r²SCAN gives LaCuZn2Al [Imm2] an absorption of a small sphere in water (400 to 700 nm) of 21 μm²/μm³ and an absorption of a small sphere in water (700 to 1350 nm) of 6.3 μm²/μm³.
r²SCAN gives Cu3P [P-3m1] an absorption of a small sphere in water (400 to 700 nm) of 14 μm²/μm³ and an absorption of a small sphere in water (700 to 1350 nm) of 2.9 μm²/μm³.